Relaxed structures from a DFT study of Ni on Si's site at the C core of the Frank partial of vacancy type in SiC (P63mc)

They can include metastable forms and reference structures, such as a clean host or a free molecule. Learned potentials proposed many of the starting structures, and made any amorphous part.

The defect in the dipole's cell (C360NiSi359, charge -2, net moment 2 μB), relaxed in r2SCAN:
720
Lattice="15.9459 -19.0004 0.0069 16.0182 19.0004 0.1043 0 0 12.3107" pbc="T T T"
C 15.936 -9.074 0.032
Si 19.474 -8.431 0.048
Si 10.658 -5.584 0.022
C 21.252 -8.992 0.051
C 14.192 -6.488 0.05
C 19.478 -6.544 0.068
Si 15.977 -5.926 0.066
Si 21.233 -5.86 0.072
C 16.022 -4.057 0.099
C 21.248 -3.996 0.089
C 10.701 -3.729 0.072
Si 17.785 -3.433 0.101
Si 12.527 -3.319 0.101
C 17.857 -1.562 0.133
Si 16.114 -0.93 0.146
Si 21.348 -0.905 0.131
C 9.045 2.998 0.077
C 14.29 3.417 0.147
C 19.488 3.42 0.136
Si 10.734 3.778 0.128
Si 21.251 3.976 0.128
Si 16.028 4.057 0.137
C 10.711 5.643 0.103
Si 7.133 5.753 0.063
C 21.277 5.843 0.1
C 16.012 5.933 0.113
Si 12.464 6.391 0.108
Si 17.772 6.568 0.106
C 7.131 7.666 0.062
C 12.475 8.27 0.091
C 17.77 8.462 0.087
Si 10.664 8.691 0.082
Si 15.994 9.08 0.087
C 10.665 10.573 0.065
C 12.629 -1.491 0.175
Si 10.886 -0.801 0.236
C 16.106 0.934 0.171
C 21.252 0.918 0.238
C 10.977 0.967 0.227
Si 19.526 1.547 0.183
Si 14.367 1.555 0.187
Ni 9.031 1.071 0.439
Si 6.453 0.243 1.244
C 7.998 -3.347 1.423
Si 4.468 -2.304 1.429
C 4.521 -0.358 1.358
Si 0.799 0.321 1.438
C 25.277 0.461 1.43
C 16.793 -16.754 1.478
C 18.627 -14.201 1.523
C 13.24 -14.039 1.509
Si 15.037 -13.491 1.519
Si 20.419 -13.52 1.548
C 15.046 -11.571 1.546
C 9.733 -11.105 1.524
Si 13.289 -10.825 1.54
C 7.945 -8.398 1.507
Si 11.514 -8.154 1.543
C 6.162 -5.689 1.483
Si 7.969 -5.241 1.47
C 2.633 -2.904 1.453
Si 27.189 0.526 1.522
C 6.374 2.287 1.484
Si 2.679 2.874 1.475
C 20.406 -11.586 1.574
Si 18.613 -10.996 1.563
C 18.599 -9.095 1.581
C 13.267 -8.933 1.557
C 23.925 -8.739 1.601
Si 16.83 -8.455 1.577
Si 22.119 -8.3 1.595
C 16.841 -6.566 1.601
C 22.116 -6.433 1.608
C 11.517 -6.275 1.562
Si 18.606 -5.933 1.61
Si 13.333 -5.828 1.59
Si 23.864 -5.703 1.602
C 18.639 -4.061 1.634
C 13.386 -3.979 1.632
C 23.84 -3.886 1.602
Si 15.168 -3.411 1.641
Si 20.39 -3.399 1.634
Si 9.82 -3.029 1.618
Si 25.49 -2.963 1.598
C 29.112 -2.931 1.579
Si 24.22 -1.086 1.562
C 30.903 -0.306 1.556
C 27.373 2.519 1.579
Si 29.192 3.023 1.588
Si 8.09 3.297 1.591
Si 23.88 3.787 1.587
C 8.038 5.237 1.617
C 23.936 5.639 1.599
C 18.641 5.929 1.648
Si 25.756 5.995 1.611
Si 9.783 6.108 1.634
Si 15.126 6.538 1.649
Si 20.418 6.498 1.637
C 9.8 7.996 1.624
Si 7.985 8.381 1.604
C 15.126 8.427 1.63
C 20.419 8.383 1.621
Si 23.995 8.712 1.614
Si 13.332 8.949 1.627
Si 18.657 9.072 1.622
C 13.321 10.849 1.609
C 18.642 10.971 1.607
Si 11.511 11.308 1.603
Si 22.202 11.404 1.606
Si 16.86 11.633 1.605
C 11.496 13.222 1.593
C 16.843 13.555 1.588
Si 13.218 14.094 1.588
Si 18.641 14.172 1.582
Si 14.975 16.756 1.566
C 15.249 -1.547 1.68
C 20.479 -1.542 1.665
Si 13.51 -0.908 1.701
Si 18.719 -0.933 1.674
C 13.523 0.935 1.725
C 18.675 0.929 1.715
Si 16.941 1.562 1.706
C 11.674 3.344 1.688
C 16.891 3.44 1.679
C 22.094 3.353 1.669
Si 13.402 3.994 1.681
Si 18.639 4.051 1.672
C 13.375 5.85 1.652
C 9.913 -1.209 1.813
Si 11.763 1.524 1.752
Si 22.174 1.497 1.807
C 8.71 -0.187 2.114
C 7.277 -0.648 2.651
Si 7.161 -2.555 2.919
Si 3.583 0.3 2.921
Si 24.467 1.264 2.929
C 14.049 -16.693 3.018
Si 15.881 -16.101 3.023
Si 8.847 -7.86 3.046
C 8.831 -5.965 3.027
Si 5.305 -4.964 3.013
C 5.332 -3.034 2.978
C 1.727 -0.327 2.966
C 3.6 2.234 3.006
Si 5.424 2.906 3.025
C 15.921 -14.174 3.053
Si 17.721 -13.559 3.066
Si 12.386 -13.302 3.053
C 17.721 -11.637 3.095
C 12.388 -11.387 3.075
Si 15.946 -10.97 3.09
Si 21.269 -10.882 3.121
Si 10.639 -10.576 3.066
C 15.936 -9.074 3.109
C 21.252 -8.992 3.129
C 10.602 -8.686 3.076
Si 14.178 -8.366 3.102
Si 19.474 -8.431 3.125
Si 24.799 -8.033 3.141
C 14.192 -6.488 3.127
C 19.478 -6.544 3.146
C 24.8 -6.163 3.141
Si 15.977 -5.926 3.142
Si 21.234 -5.86 3.149
Si 10.659 -5.583 3.103
Si 26.52 -5.256 3.139
Si 22.987 -3.308 3.141
C 26.491 -3.329 3.135
Si 28.16 -2.326 3.115
C 23.148 -1.417 3.124
C 28.073 -0.271 3.076
Si 29.966 0.353 3.095
C 24.705 3.093 3.109
Si 26.545 3.317 3.125
C 5.392 4.874 3.081
C 26.607 5.244 3.147
Si 7.128 5.751 3.138
Si 23.077 6.318 3.146
C 7.129 7.663 3.142
C 10.665 10.572 3.144
C 21.303 10.837 3.147
C 15.976 10.982 3.148
Si 14.176 11.557 3.144
Si 19.537 11.578 3.144
C 14.149 13.497 3.129
C 19.523 13.494 3.125
Si 15.93 14.189 3.125
C 15.906 16.116 3.107
Si 17.732 16.749 3.093
C 16.021 -4.056 3.174
C 21.248 -3.996 3.166
C 10.705 -3.727 3.155
Si 17.785 -3.433 3.178
Si 12.538 -3.334 3.179
C 17.856 -1.562 3.209
Si 16.112 -0.931 3.219
Si 21.347 -0.905 3.208
C 16.098 0.933 3.242
C 8.994 2.875 3.19
C 14.288 3.414 3.224
C 19.488 3.42 3.213
Si 10.731 3.754 3.215
Si 21.251 3.976 3.205
Si 16.026 4.055 3.214
C 10.692 5.617 3.186
C 21.277 5.843 3.177
C 16.01 5.931 3.191
Si 12.459 6.38 3.186
Si 17.771 6.567 3.184
C 23.078 8.195 3.152
C 12.471 8.261 3.169
C 17.77 8.461 3.165
Si 10.662 8.689 3.16
Si 21.323 8.946 3.157
Si 15.993 9.078 3.165
C 12.671 -1.509 3.254
Si 10.954 -0.867 3.298
C 11.021 0.921 3.34
C 21.251 0.918 3.315
Si 19.525 1.547 3.259
Si 14.357 1.552 3.255
Si 9.201 1.021 3.424
Si 6.353 0.198 4.309
C 4.492 -0.371 4.434
Si 7.97 -5.238 4.549
C 7.994 -3.339 4.499
C 2.626 -2.909 4.532
Si 4.455 -2.319 4.503
Si 0.797 0.321 4.515
C 25.277 0.461 4.508
C 16.791 -16.755 4.556
C 18.625 -14.202 4.601
C 13.24 -14.039 4.587
Si 15.037 -13.491 4.597
Si 20.415 -13.519 4.625
C 15.046 -11.571 4.623
C 9.733 -11.105 4.602
Si 18.612 -10.996 4.64
Si 13.289 -10.825 4.618
C 13.268 -8.933 4.635
C 7.945 -8.397 4.585
Si 11.514 -8.153 4.622
C 11.519 -6.274 4.641
C 6.162 -5.687 4.56
Si 24.219 -1.085 4.64
C 30.902 -0.307 4.634
Si 27.189 0.526 4.6
C 6.355 2.278 4.558
Si 2.676 2.873 4.551
Si 14.974 16.756 4.644
C 20.404 -11.586 4.652
C 18.598 -9.095 4.658
C 23.926 -8.74 4.679
Si 16.83 -8.455 4.654
Si 22.119 -8.301 4.672
C 16.841 -6.566 4.678
C 22.116 -6.433 4.686
Si 18.607 -5.933 4.687
Si 13.336 -5.832 4.669
Si 23.864 -5.703 4.68
C 18.639 -4.061 4.711
C 13.391 -3.983 4.713
C 23.839 -3.886 4.68
Si 15.174 -3.414 4.72
Si 20.39 -3.399 4.711
Si 9.811 -3.014 4.689
Si 25.49 -2.963 4.676
C 29.112 -2.932 4.657
C 20.479 -1.542 4.742
C 27.373 2.519 4.656
Si 29.192 3.022 4.665
Si 8.046 3.306 4.7
C 22.094 3.353 4.746
Si 23.88 3.787 4.664
Si 18.639 4.05 4.749
C 8.034 5.223 4.691
C 23.936 5.639 4.676
C 13.372 5.845 4.73
C 18.641 5.929 4.725
Si 25.756 5.995 4.689
Si 9.78 6.103 4.715
Si 15.125 6.537 4.726
Si 20.418 6.498 4.715
C 9.799 7.99 4.702
Si 7.984 8.381 4.681
C 15.124 8.425 4.707
C 20.418 8.383 4.699
Si 23.995 8.713 4.692
Si 13.33 8.946 4.704
Si 18.657 9.071 4.701
C 13.321 10.846 4.686
C 18.642 10.97 4.686
Si 11.511 11.307 4.68
Si 22.202 11.405 4.684
Si 16.859 11.631 4.683
C 11.496 13.222 4.671
C 16.841 13.553 4.667
Si 13.218 14.094 4.665
Si 18.638 14.168 4.66
C 15.263 -1.551 4.761
Si 13.532 -0.912 4.786
Si 18.719 -0.934 4.75
C 13.548 0.929 4.812
C 18.673 0.929 4.79
Si 16.939 1.561 4.78
C 11.675 3.326 4.768
C 16.89 3.439 4.755
Si 13.405 3.991 4.758
C 9.935 -1.179 4.881
Si 11.805 1.508 4.855
Si 22.174 1.496 4.884
C 8.756 -0.071 5.142
C 7.282 -0.57 5.707
Si 7.18 -2.52 5.989
C 1.724 -0.328 6.045
Si 3.572 0.298 6.005
Si 24.467 1.264 6.007
C 14.049 -16.693 6.096
Si 15.881 -16.101 6.101
C 15.92 -14.174 6.131
Si 17.72 -13.559 6.143
Si 12.386 -13.302 6.13
Si 10.639 -10.576 6.144
Si 8.847 -7.858 6.124
C 8.832 -5.961 6.105
Si 5.313 -4.956 6.091
C 5.345 -3.014 6.054
C 3.595 2.232 6.083
Si 5.415 2.902 6.105
C 17.721 -11.638 6.172
C 12.388 -11.386 6.153
Si 15.946 -10.97 6.167
Si 21.268 -10.883 6.198
C 15.937 -9.074 6.187
C 21.253 -8.993 6.206
C 10.601 -8.685 6.153
Si 14.179 -8.367 6.181
Si 19.473 -8.432 6.203
Si 24.8 -8.032 6.218
C 14.194 -6.489 6.205
C 19.478 -6.544 6.224
C 24.8 -6.162 6.218
Si 15.978 -5.927 6.221
Si 21.233 -5.86 6.227
Si 10.659 -5.575 6.177
Si 26.52 -5.256 6.216
C 21.247 -3.996 6.244
C 10.704 -3.711 6.226
Si 22.987 -3.308 6.219
C 26.491 -3.328 6.212
Si 28.16 -2.326 6.193
C 23.147 -1.417 6.202
C 28.074 -0.271 6.154
Si 29.966 0.353 6.173
C 24.705 3.093 6.187
Si 26.545 3.317 6.202
C 5.39 4.871 6.157
C 26.607 5.244 6.225
Si 7.124 5.749 6.216
Si 23.077 6.318 6.223
C 7.13 7.66 6.216
C 23.078 8.195 6.229
C 12.47 8.259 6.247
C 17.769 8.461 6.243
Si 10.661 8.689 6.237
Si 21.323 8.947 6.235
Si 15.993 9.078 6.242
C 10.665 10.571 6.22
C 21.304 10.838 6.225
C 15.975 10.982 6.225
Si 14.176 11.556 6.222
Si 19.539 11.58 6.221
C 14.148 13.497 6.207
C 19.528 13.5 6.203
Si 15.929 14.188 6.203
C 15.905 16.116 6.185
Si 17.73 16.748 6.172
C 16.024 -4.058 6.253
Si 17.788 -3.434 6.256
Si 12.542 -3.334 6.256
C 17.861 -1.563 6.288
C 12.68 -1.509 6.332
Si 16.12 -0.932 6.3
Si 21.347 -0.906 6.285
C 16.109 0.932 6.323
Si 19.524 1.547 6.336
Si 14.374 1.552 6.34
C 8.99 2.872 6.271
C 14.29 3.413 6.301
C 19.488 3.419 6.29
Si 10.734 3.751 6.297
Si 21.251 3.976 6.282
Si 16.029 4.056 6.291
C 10.691 5.612 6.263
C 21.277 5.842 6.255
C 16.011 5.931 6.268
Si 12.459 6.379 6.265
Si 17.772 6.567 6.261
Si 10.968 -0.864 6.385
C 11.038 0.924 6.433
C 21.25 0.918 6.392
Si 9.22 1.032 6.557
Si 6.364 0.225 7.389
C 4.499 -0.362 7.511
C 16.792 -16.755 7.635
C 6.165 -5.682 7.637
Si 7.971 -5.231 7.625
C 7.997 -3.326 7.573
C 2.631 -2.905 7.609
Si 4.461 -2.311 7.583
Si 0.798 0.321 7.595
C 25.277 0.461 7.586
C 6.357 2.285 7.638
Si 2.675 2.873 7.632
C 18.625 -14.202 7.679
C 13.24 -14.039 7.665
Si 15.037 -13.491 7.675
Si 20.414 -13.52 7.704
C 15.046 -11.571 7.701
C 20.404 -11.586 7.729
C 9.733 -11.105 7.679
Si 18.611 -10.996 7.718
Si 13.289 -10.825 7.696
C 18.598 -9.095 7.736
C 13.268 -8.933 7.713
Si 16.83 -8.455 7.733
C 7.945 -8.396 7.662
Si 11.514 -8.152 7.697
C 11.519 -6.272 7.714
Si 13.336 -5.831 7.747
C 29.112 -2.931 7.735
Si 24.219 -1.085 7.717
C 30.903 -0.307 7.713
Si 27.189 0.526 7.678
C 27.373 2.519 7.734
Si 29.192 3.022 7.743
Si 23.88 3.787 7.742
C 11.496 13.222 7.749
C 16.843 13.555 7.744
Si 13.218 14.094 7.743
Si 18.64 14.171 7.737
Si 14.975 16.756 7.723
C 23.925 -8.738 7.755
Si 22.118 -8.3 7.75
C 16.841 -6.566 7.757
C 22.115 -6.433 7.763
Si 18.607 -5.933 7.765
Si 23.864 -5.703 7.758
C 18.64 -4.061 7.79
C 13.392 -3.983 7.79
C 23.839 -3.886 7.757
Si 15.175 -3.415 7.798
Si 20.391 -3.399 7.789
Si 9.815 -3.01 7.77
Si 25.49 -2.962 7.753
C 15.267 -1.552 7.839
C 20.48 -1.542 7.821
Si 18.721 -0.934 7.83
Si 8.047 3.314 7.788
C 11.68 3.329 7.846
C 16.893 3.44 7.832
C 22.093 3.353 7.824
Si 13.409 3.993 7.837
Si 18.641 4.051 7.826
C 8.033 5.228 7.768
C 23.936 5.639 7.754
C 13.374 5.847 7.808
C 18.642 5.929 7.803
Si 25.756 5.995 7.766
Si 9.78 6.106 7.794
Si 15.127 6.538 7.804
Si 20.418 6.499 7.792
C 9.799 7.992 7.778
Si 7.983 8.384 7.756
C 15.125 8.426 7.785
C 20.419 8.384 7.776
Si 23.995 8.713 7.769
Si 13.331 8.946 7.782
Si 18.658 9.072 7.778
C 13.321 10.847 7.763
C 18.643 10.972 7.763
Si 11.511 11.308 7.758
Si 22.203 11.407 7.761
Si 16.86 11.633 7.761
Si 13.539 -0.911 7.868
C 13.56 0.93 7.893
C 18.677 0.928 7.87
Si 11.821 1.512 7.947
Si 16.945 1.562 7.861
C 9.941 -1.176 7.96
Si 22.174 1.496 7.961
C 8.763 -0.065 8.232
C 7.286 -0.564 8.779
C 5.348 -3.011 9.132
Si 7.183 -2.516 9.069
C 1.732 -0.327 9.124
Si 3.584 0.302 9.088
Si 24.468 1.264 9.085
C 14.049 -16.693 9.174
Si 15.881 -16.101 9.18
C 15.921 -14.174 9.209
Si 17.721 -13.559 9.222
Si 12.386 -13.301 9.208
C 12.388 -11.386 9.231
Si 15.946 -10.97 9.245
Si 10.639 -10.576 9.221
C 10.602 -8.684 9.23
Si 8.847 -7.859 9.2
C 8.832 -5.961 9.18
Si 5.314 -4.954 9.169
C 28.074 -0.27 9.232
C 3.599 2.235 9.163
Si 5.422 2.907 9.19
C 5.391 4.875 9.235
C 17.722 -11.637 9.25
Si 21.266 -10.879 9.275
C 15.936 -9.074 9.265
C 21.251 -8.99 9.284
Si 14.178 -8.366 9.259
Si 19.473 -8.43 9.281
Si 24.799 -8.032 9.296
C 14.193 -6.487 9.284
C 19.477 -6.543 9.302
C 24.799 -6.162 9.296
Si 15.978 -5.926 9.3
Si 21.233 -5.86 9.305
Si 10.66 -5.579 9.252
Si 26.52 -5.256 9.294
C 16.023 -4.057 9.333
C 21.248 -3.996 9.322
C 10.707 -3.719 9.299
Si 17.787 -3.434 9.335
Si 12.543 -3.334 9.334
Si 22.987 -3.308 9.296
C 26.491 -3.328 9.29
Si 28.16 -2.326 9.271
C 23.148 -1.417 9.28
Si 29.966 0.354 9.251
C 9 2.882 9.347
C 24.705 3.093 9.264
Si 26.545 3.317 9.28
C 26.607 5.244 9.302
C 10.694 5.621 9.338
Si 7.122 5.763 9.292
C 21.278 5.843 9.333
C 16.013 5.933 9.345
Si 23.077 6.318 9.301
Si 12.461 6.383 9.343
Si 17.773 6.568 9.339
C 7.127 7.671 9.289
C 23.078 8.195 9.306
C 12.471 8.263 9.324
C 17.77 8.462 9.32
Si 10.662 8.692 9.315
Si 21.323 8.947 9.312
Si 15.994 9.08 9.32
C 10.665 10.573 9.297
C 21.304 10.839 9.301
C 15.976 10.983 9.303
Si 14.176 11.558 9.299
Si 19.54 11.582 9.299
C 14.149 13.498 9.284
C 19.529 13.502 9.28
Si 15.931 14.189 9.28
C 15.908 16.117 9.263
Si 17.734 16.75 9.251
C 17.86 -1.563 9.367
C 12.682 -1.51 9.409
Si 16.118 -0.932 9.382
Si 21.348 -0.906 9.364
C 16.112 0.932 9.403
Si 19.526 1.547 9.415
Si 14.378 1.554 9.424
C 14.296 3.416 9.378
C 19.488 3.42 9.369
Si 10.74 3.761 9.377
Si 21.251 3.976 9.36
Si 16.032 4.057 9.369
Si 10.975 -0.863 9.465
C 11.047 0.924 9.51
C 21.252 0.918 9.47
Si 9.239 1.048 9.67
Si 6.383 0.239 10.473
C 4.518 -0.361 10.596
C 16.793 -16.754 10.712
C 13.24 -14.039 10.742
C 7.945 -8.397 10.738
C 6.163 -5.686 10.715
Si 7.969 -5.238 10.703
C 7.997 -3.339 10.65
C 2.636 -2.903 10.687
Si 4.469 -2.308 10.663
Si 0.801 0.322 10.674
C 25.277 0.461 10.663
C 6.372 2.289 10.718
Si 2.678 2.874 10.711
C 18.627 -14.201 10.757
Si 15.037 -13.491 10.752
Si 20.418 -13.519 10.784
C 15.046 -11.571 10.779
C 20.406 -11.586 10.807
C 9.733 -11.105 10.757
Si 18.613 -10.996 10.796
Si 13.289 -10.825 10.773
C 18.598 -9.095 10.814
C 13.267 -8.933 10.79
C 23.925 -8.738 10.833
Si 16.83 -8.455 10.81
Si 22.118 -8.299 10.828
Si 11.514 -8.153 10.775
C 16.841 -6.566 10.835
C 22.115 -6.432 10.841
C 11.518 -6.273 10.792
Si 18.606 -5.932 10.843
Si 13.334 -5.828 10.826
Si 23.864 -5.703 10.836
C 23.84 -3.886 10.835
Si 9.817 -3.037 10.847
Si 25.49 -2.963 10.831
C 29.113 -2.931 10.813
Si 24.22 -1.085 10.795
C 30.904 -0.306 10.79
Si 27.19 0.526 10.756
C 27.373 2.519 10.812
Si 29.192 3.023 10.821
Si 23.88 3.787 10.82
C 8.03 5.257 10.831
C 23.936 5.639 10.831
Si 25.756 5.995 10.844
Si 7.984 8.383 10.835
Si 23.995 8.713 10.847
C 13.321 10.85 10.84
C 18.643 10.973 10.841
Si 11.511 11.308 10.836
Si 22.202 11.406 10.839
Si 16.86 11.634 10.838
C 11.496 13.223 10.826
C 16.844 13.556 10.822
Si 13.218 14.094 10.821
Si 18.642 14.173 10.816
Si 14.976 16.757 10.8
C 18.639 -4.061 10.868
C 13.387 -3.979 10.871
Si 15.17 -3.412 10.877
Si 20.391 -3.399 10.867
C 15.256 -1.549 10.92
C 20.48 -1.542 10.899
Si 18.72 -0.933 10.909
C 18.677 0.929 10.949
Si 16.944 1.562 10.941
Si 8.078 3.342 10.875
C 11.692 3.347 10.914
C 16.892 3.441 10.912
C 22.093 3.353 10.902
Si 13.413 4 10.912
Si 18.64 4.051 10.905
C 13.379 5.854 10.884
C 18.642 5.929 10.881
Si 9.783 6.115 10.872
Si 15.129 6.541 10.881
Si 20.418 6.499 10.87
C 9.8 8 10.854
C 15.127 8.428 10.862
C 20.419 8.384 10.854
Si 13.333 8.95 10.859
Si 18.658 9.073 10.856
C 9.921 -1.212 11.011
Si 13.521 -0.906 10.956
C 13.555 0.935 10.968
Si 11.81 1.53 11.027
Si 22.175 1.497 11.04
C 8.789 -0.158 11.291
C 7.363 -0.577 11.841
Si 5.316 -4.954 12.248
C 5.355 -3.009 12.211
Si 7.195 -2.53 12.153
C 1.732 -0.326 12.2
Si 3.59 0.302 12.17
Si 24.468 1.264 12.162
C 3.602 2.236 12.24
C 14.049 -16.693 12.251
Si 15.881 -16.101 12.257
C 15.921 -14.174 12.287
Si 17.721 -13.558 12.299
Si 12.386 -13.302 12.286
C 17.722 -11.637 12.328
C 12.388 -11.387 12.308
Si 15.947 -10.97 12.323
Si 10.639 -10.576 12.299
C 10.602 -8.685 12.308
Si 14.178 -8.366 12.336
Si 8.846 -7.861 12.278
C 8.83 -5.967 12.258
Si 28.16 -2.326 12.348
C 28.074 -0.27 12.309
Si 29.967 0.354 12.328
Si 5.429 2.903 12.267
C 24.705 3.093 12.342
C 5.396 4.873 12.314
C 15.908 16.118 12.34
Si 17.735 16.751 12.329
Si 21.27 -10.881 12.354
Si 24.799 -8.032 12.374
C 24.799 -6.162 12.374
Si 26.52 -5.256 12.372
Si 22.987 -3.308 12.374
C 26.491 -3.328 12.368
C 23.148 -1.417 12.358
Si 26.545 3.318 12.358
C 26.607 5.244 12.38
Si 23.077 6.318 12.379
C 23.078 8.195 12.384
Si 21.323 8.946 12.39
C 21.304 10.837 12.379
C 15.976 10.984 12.38
Si 14.176 11.558 12.377
Si 19.54 11.582 12.377
C 14.149 13.498 12.362
C 19.53 13.503 12.358
Si 15.931 14.19 12.358
